| Formula | Space group | Theory | Energy of mixing from In4P3As and Ga4P3As in the Amm2 structure [meV/atom] |
|---|---|---|---|
| In$_{3}$GaP$_{3}$As | Pm | vdW-DF-cx | 20.38 |